Q: What does r2SCAN give for substitutional Bi on the W site at the maximum of the generalized stacking fault energy (GSFE) curve for 1/2[1-11] slip on the (110) plane in W (Im-3m) (remark: not checked against measurements)?
A: The segregation energy (on the site nearest the fault plane, negative if bound) is -1.444 eV and the change in the fault energy per 1% of sites (estimated for a dilute random solution) is -63.6 mJ/m².

Task: estimate the ωB97X-D3(BJ) result for the gas-phase adduct of ScCl3 with HI preceding protonolysis to ScCl2I and HCl (singlet state).
Answer: Sc-Cl distance (bond that the reaction breaks) 2.28 Å, Sc-Cl Mayer bond order (bond that the reaction breaks) 1.06, H-I distance (bond that the reaction breaks) 1.61 Å, H-I Mayer bond order (bond that the reaction breaks) 0.96, Sc-I distance (bond that the reaction forms) 2.90 Å and Sc-I Mayer bond order (bond that the reaction forms) 0.43

Task: estimate the r2SCAN+rVV10 result for a 4-atom Ir cluster on CH3-terminated Si(111), with one CH3 per top-layer Si atom (best structure from the search, no reaction with the substrate) (remark: this method missed its lab check; rests on an intact structure that is metastable against reacting with the surface).
Answer: energy to split into adsorbed clusters of 2 and 2 atoms 4.72 eV

Q: What does r2SCAN+rVV10 give for the reaction SiH3* → SiH2* + H* (decomposition of an adsorbed fragment; the group's H moves to a surface Si atom that is three or more bonds from its site, and its Si atom bonds to a surface Si atom that is bonded to its site) at the two atoms of one dimer (Si-SiH3 and Si-H) on otherwise pristine Si(001)-2×1 surface except for one Ge atom located just underneath the site (2.36 nm² slab cell) (remark: not checked against measurements; a bare dimer is flat rather than buckled in some state)?
A: The reaction energy (to the product, at the best site found) is -0.96 eV.

Q: What does rev-vdW-DF2 give for an antiparallel bilayer of boron phosphide on MoS2 in AbA Cb stacking (sites lettered from the bottom, anions in capitals, strained to a common lattice) (remark: not checked against measurements)?
A: The electrostatic potential step (vacuum above minus below) is 304.1 mV, the interlayer shear mode of rigid layers is 30.8 cm-1 and the interlayer breathing mode of rigid layers is 60.2 cm-1.

Q: What does PBEsol on HSE06 geometries give for the O vacancy paired with a Zr-on-Si substitution in low quartz (O2Si) (charge -1, spin 1/2, about C1 symmetry, nucleus: Zr with 3 O at 1.98 to 2.01 Å, part of the defect and with the most spin) (remark: hardly checked against measurements for such a metal; much of the isotropic part may be the PAW potential's error; the isotropic part is numerically unsure by about 3 MHz; the orbital term is left out, and may be large; the isotropic part lacks core polarization)?
A: The isotropic ⁹¹Zr hyperfine coupling a is 24.2 MHz.

Task: estimate the LAK on r2SCAN geometries result for an O atom (bonded to 1 In, 1 Ga and 1 Zn at 1.81 to 2.16 Å) in InGaZnO4 quenched into the amorphous state at 270 K ps⁻¹ (sample 5, generated by quenching, no defect introduced) (remark: such values missed their lab check; a learned potential made the glass; the sign means little, as η is near 1).
Answer: quadrupole coupling C_Q of ¹⁷O -3.69 MHz

Task: estimate the r2SCAN-D4//PBE0-D3(BJ) result for the gas-phase reaction AlMe(NH2)2 → AlMe(NH2) + NH2 (remark: not checked against measurements).
Answer: bond dissociation enthalpy at 298 K 425.7 kJ/mol

Q: What does r2SCAN molecular dynamics give for one impact of a neutral 25 eV F atom on bare Cu(111) (incident along the normal, aimed at a point 0.1 Å from the highest Cu atom, on a line that passes 0.10 Å from Cu at the top and 1.36 Å from Cu 2.1 Å below the top, slab at 0 K, depths below the host's highest atom, negative above it) (remark: the pseudopotentials make the closest collision's repulsion too low; one trajectory, not a mean)?
A: The distance from the projectile to its nearest atom (at 0.5 fs) is 2.81 Å, the distance from the projectile to its nearest atom (at 4.3 fs) is 2.18 Å, the distance from the projectile to its nearest atom (at 8 fs) is 1.55 Å, the distance from the projectile to its nearest atom (at 12.5 fs) is 1.08 Å, the distance from the projectile to its nearest atom (at 15 fs) is 1.32 Å and the distance from the projectile to its nearest atom (at 21.7 fs) is 2.45 Å.

Task: estimate the B2GP-PLYP-D3(BJ)//ωB97X-D3(BJ) result for the gas-phase dissociation FeCpCl(CO) → FeCp(CO) + Cl (remark: not checked against measurements; a ground state's spin is unsure; spin-contaminated).
Answer: bond dissociation energy at 0 K 3.54 eV

Task: estimate the r2SCAN result for RhZn (Pm-3m) (geometry optimized at the r²SCAN level).
Answer: ballistic conductance per area (across the (001) plane) 1.05 ×10¹⁵ S/m², ballistic conductance per area (across the (110) plane) 1.01 ×10¹⁵ S/m² and ballistic conductance per area (across the (111) plane) 1.01 ×10¹⁵ S/m²

Task: estimate the rev-vdW-DF2//r2SCAN+rVV10 result for the reaction Hf(NMe2)3* → Hf(NMe2)2* + NMe2* (further dissociation; following Hf(NMe2)4 → Hf(NMe2)3* + NMe2*; the grafted Hf is bonded to three Ge of the surface) on bare Ge(100) showing the p(2×2) buckled-dimer structure (1.28 nm² slab cell) (remark: not checked against measurements).
Answer: reaction energy 2.00 eV and reaction energy (to the product, at the best site found) 1.23 eV